{"compound": "HfW₃Cl₁₀", "space_group": "R3̄", "method": "r2SCAN+rVV10", "net magnetic moment [μB/atom]": 0.00}